Calculations on Sc2Li2Te3Se (No. 160) with revPBE (remark: doubtful: the cell and its end members may not have kept one structure) yield an energy relative to the composition-weighted average of LiScTe2 and LiScSe2 in their R3m forms of 15.61 meV atom⁻¹.